Calculated properties

Formula; Symmetry; System; Theory; Remark; Metastable double donor level (2+/1+) above E_v [eV]; Metastable double donor level (2+/1+) below E_c [eV]
monoclinic HfO2; P21/c; C on O's site next to interstitial F; HSE06; "C_O–F_i(+1) can rearrange into a lower defect; C_O–F_i can rearrange into a lower defect"; 2.86; 2.83